## monoclinic CuMg3Sr (space group P2_1/m, monoclinic), (001) surface, 13.7 Å thick film
DFT-r2SCAN results
mean density of states in a window of roughly ±0.2 eV centred on E_F: 0.633 states/eV per atom

## monoclinic InVF3 (space group C2/m, monoclinic)
r2SCAN+D3(BJ)-ATM results
net magnetization: 0.50 μ_B/atom

## monoclinic Ga2Ag2ZrMg2 (space group C2/m, monoclinic)
DFT-r2SCAN results
remark: doubtful
index of refraction n for 589 nm light: 3.538

## tetragonal Al2InNP2 (space group I-4m2, tetragonal), point defect Li(i)[0], vs. pure elements, 30 atoms/cell
DFT-HSE06 results
remark: doubtful: it includes the strain energy of another functional's geometry
defect formation enthalpy ΔH_f: 0.19 eV